Within DFT-r2SCAN, a (110) slab of RuFe₂Ni in P4/mmm, No. 123 (8.4 Å film) (remark: doubtful: the cells may differ in a second way, such as a distortion that only some of them made, so their differences needn't come from the stated change) is found to have a work function φ of 4.74 eV.
Within PBE+D3(BJ), a 2D sheet of Pt₃SSe₅ in R3, No. 146 (2 layers) is found to have a mean nearest-neighbor separation of 2.470 Å, a thickness t measured between outermost atomic centres of 7.619 Å and an average spacing between adjacent layers of 4.967 Å.
Within vdW-DF, Sc₂CuGeN₄ in P-6m2, No. 187 (remark: doubtful: it includes the strain energy of another functional's geometry) is found to have a ΔEf of -0.63 eV per atom.
A (010) slab of PdNiGeSi in Pmc2₁, No. 26 (11.9 Å film) was studied in DFT-r2SCAN, where its surface energy equals 1.70 J/m².